* AgC₄N₃ (silver tricyanomethanide) [#46], germanium at the nitrogen position (Ge_{N}) (site 1 of 2), 1 in every 12 substituted: rVV10 total magnetization of the cell 1 μ_B, largest atomic spin magnetic moment 0.066 μ_B